Computed values

1. ZrSiC<sub>2</sub> (space group P3m1, no. 156), P3m1 order with 25% unlike pairs: PET-OMat-S+D3(BJ) (machine-learned potential) average volume per atom 13 Å³ per atom
2. Ta3Te5Se (space group Cm): PBE mean distance between the tantalum site and the 6 closest atoms 2.777 Å
3. SrPbSn (space group P6<sub>3</sub>/mmc, no. 194): MACE-MPA-0 (machine-learned potential) lowest zone-center optical phonon frequency (negative if imaginary) 25.53 cm⁻¹
4. HfTi<sub>2</sub>VSe<sub>8</sub> (space group P2/m, no. 10): PBEsol formation energy from the elements -0.9 eV per atom
5. WHf<sub>2</sub>SiO<sub>8</sub> (space group P3m1, no. 156), at 2 GPa: MACE-MPA-0 (machine-learned potential) average volume per atom 25 Å³ per atom
6. ordered Cd<sub>0.5</sub>Hg<sub>0.5</sub>Te (space group P-4m2, no. 115): PBE lowest zone-center optical phonon frequency (negative if imaginary) 17.53 cm⁻¹
7. FeNiB (space group Ima2, no. 46): PBEsol a 4.187 Å, b 4.989 Å, cell parameter along the c axis 4.958 Å, crystal density 8.040 g/cm³, nearest-neighbor distance averaged over all atoms 2.113 Å, shortest Fe–X distance (X in the first shell) 2.125 Å
8. TiSe<sub>2</sub> (space group P6<sub>3</sub>/mmc, no. 194), at 2 GPa: PET-MAD-S 1.6 (machine-learned potential) (remark: doubtful: it includes the strain energy of another functional's geometry) enthalpy difference with respect to the octahedral 1T structure 133.8 meV per atom